Calculated properties

crystal & symmetry & system & method & remark & NQCC of ¹¹⁵In [MHz] & site spin magnetisation (Voronoi-cell integration) [electrons] \\
\hline
GaInO$_4$Zn & P2/m & Al–vacancy complex (Al$_{\mathrm{Ga}}$–V$_{\mathrm{Ga}}$), Ga and Zn ordered in rows, charge -2, spin 1/2, about Cs symmetry, nucleus: In with 6 O at 2.15 to 2.23 Å, 4.4 Å from the atom with the most spin, mean of 2 alike & PBEsol on HSE06 geometries & - & 153 & 0.000 \\
bixbyite In2O3 & Ia-3 & Mg on In's site, charge +1, spin 1, on the In site with 6 O at a mean 2.19 Å, about C1 symmetry, nucleus: In with 6 O at 2.13 to 2.20 Å, 2.2 Å from the atom with the most spin & DD-PBE0 on HSE06 geometries & a lower, rearranged state exists & -96.7 & -0.009 \\